gold bismuth sulfide (AuBiS₂) (R3̄m)
functional: PET-OMAD-S (machine-learned potential)
volume per atom: 28.0 Å³/atom

NiAs-type SnCu, -1.2% equibiaxial strain in (101̄0)
functional: r²SCAN
remark: without LO-TO splitting
highest-frequency Γ mode without LO–TO splitting: 244 cm⁻¹

cesium nitride (CsN₃) (R3̄m)
functional: GGA-PBEsol
volume per atom: 26.9 Å³/atom

calcium silver germanide (CaAg₂Ge₂) (I4/mmm), uniaxial strain ∥ [110]: +2%, transverse dimensions constant
functional: HSE
remark: without LO-TO splitting
highest-frequency Γ mode without LO–TO splitting: 256 cm⁻¹

Au3Cu (P4/mmm)
functional: HSE
formation energy per atom: -0.05 eV per atom
experimental value: Au3Cu (phase not stated): formation enthalpy -16.1 kJ/mol (298 K)

sodium oxide (Na₂O) (P3̄m1)
functional: HSE
computed direct gap Eg,dir: 1.878 eV

Ba₂Cu₂STeSe (Cm), ε_biax = +2% in the (001) plane, all other strains zero
functional: r2SCAN+D3(BJ)-ATM
ΔE vs. the undeformed cell: 6.967 meV/atom
average in-plane stress (tensile positive): 2.064 GPa

Pb₂SeTe (Pmm2), +2.4% [010] uniaxial strain
functional: DFT-LDA
wavenumber of the lowest-lying optical phonon at the Brillouin zone centre (negative if imaginary): -54.83 cm⁻¹